With DFT-HSE06, we obtain for Ga3Al2P4Sb [R3m] a calculated direct gap Eg,dir of 0.802 eV.

Calculations on Pb7S3Se3Te [R3m] with DFT-PBEsol yield a calculated direct gap Eg,dir of 0.255 eV.